[hybrid DFT (HSE06)] ordered ZnS0.8Te0.2 (space group R3m, no. 160), P = 3 GPa: lattice constant a = 3.882 Å, lattice constant c = 47.74 Å, density = 4.659 g/cm³, mean distance to the nearest neighbour = 2.343 Å, shortest distance from S to its first shell of neighbours = 2.295 Å, longest distance from S to its first shell of neighbours = 2.354 Å
[HSE12s] Cs2SrSnTe4 (space group I-42m, no. 121): computed smallest direct gap = 2.235 eV